{"formula": "K4TlI5 (potassium thallium iodide)", "sg": "#87", "xc": "r2SCAN+rVV10", "shear modulus [GPa]": 7.0, "Young's modulus [GPa]": 18.1, "Poisson ratio": 0.30, "density [g/cm³]": 3.86, "hydrostatic bulk modulus [GPa]": 14.9, "universal anisotropy index": 4.1}
{"formula": "V-Mo-Al compound V5Mo2Al2", "sg": "#2", "xc": "DFT (r2SCAN)", "shear modulus [GPa]": 60.0, "Young's modulus [GPa]": 160, "Poisson ratio": 0.34, "density [g/cm³]": 6.52, "hydrostatic bulk modulus [GPa]": 160, "universal anisotropy index": 0.54}
{"formula": "ordered ZnSnSb1.5P0.5", "sg": "#5", "xc": "r2SCAN+rVV10", "shear modulus [GPa]": 30.2, "Young's modulus [GPa]": 76.6, "Poisson ratio": 0.27, "density [g/cm³]": 5.54, "hydrostatic bulk modulus [GPa]": 55.3, "universal anisotropy index": 0.54}
{"formula": "Ca3Pd4Si4 (calcium palladium silicide)", "sg": "#71", "xc": "DFT (r2SCAN)", "shear modulus [GPa]": 39.1, "Young's modulus [GPa]": 103, "Poisson ratio": 0.32, "density [g/cm³]": 5.15, "hydrostatic bulk modulus [GPa]": 91.5, "universal anisotropy index": 0.22}
{"formula": "Nb2F5", "sg": "Im-3m", "measured": "density 4.91 g/cm³ (cubic)", "xc": "DFT (r2SCAN)", "shear modulus [GPa]": 36.0, "Young's modulus [GPa]": 93.1, "Poisson ratio": 0.29, "density [g/cm³]": 5.07, "hydrostatic bulk modulus [GPa]": 74.8, "universal anisotropy index": 1.7}
{"formula": "Ag2MnSnTe4 (silver manganese tin telluride)", "sg": "#121", "xc": "r2SCAN+rVV10", "shear modulus [GPa]": 12.2, "Young's modulus [GPa]": 33.4, "Poisson ratio": 0.37, "density [g/cm³]": 5.77, "hydrostatic bulk modulus [GPa]": 43.9, "universal anisotropy index": 0.96}
{"formula": "La-Sc-Ga compound La3Sc2Ga4", "sg": "#12", "xc": "DFT (r2SCAN)", "shear modulus [GPa]": 30.3, "Young's modulus [GPa]": 76.9, "Poisson ratio": 0.27, "density [g/cm³]": 5.56, "hydrostatic bulk modulus [GPa]": 54.6, "universal anisotropy index": 1.0}
{"formula": "V2Co3Ga2", "sg": "R-3m", "xc": "DFT (r2SCAN)", "shear modulus [GPa]": 76.6, "Young's modulus [GPa]": 200, "Poisson ratio": 0.31, "density [g/cm³]": 7.76, "hydrostatic bulk modulus [GPa]": 171, "universal anisotropy index": 0.40}
{"formula": "Mg2ZnN2", "sg": "I4/mmm", "xc": "DFT (r2SCAN)", "shear modulus [GPa]": 63.4, "Young's modulus [GPa]": 162, "Poisson ratio": 0.28, "density [g/cm³]": 3.97, "hydrostatic bulk modulus [GPa]": 118, "universal anisotropy index": 2.3}
{"formula": "In2Ir2O7 (indium iridium oxide)", "sg": "#227", "xc": "DFT (r2SCAN)", "shear modulus [GPa]": 88.6, "Young's modulus [GPa]": 234, "Poisson ratio": 0.32, "density [g/cm³]": 9.62, "hydrostatic bulk modulus [GPa]": 217, "universal anisotropy index": 0.13}
{"formula": "KMgSb (potassium magnesium antimonide)", "sg": "#129", "xc": "r2SCAN+rVV10", "shear modulus [GPa]": 16.4, "Young's modulus [GPa]": 40.8, "Poisson ratio": 0.25, "density [g/cm³]": 3.27, "hydrostatic bulk modulus [GPa]": 26.5, "universal anisotropy index": 0.60}
{"formula": "Sc-Co-Ga compound Sc6CoGa2", "sg": "#189", "xc": "DFT (r2SCAN)", "shear modulus [GPa]": 38.4, "Young's modulus [GPa]": 98.8, "Poisson ratio": 0.29, "density [g/cm³]": 4.24, "hydrostatic bulk modulus [GPa]": 76.5, "universal anisotropy index": 0.46}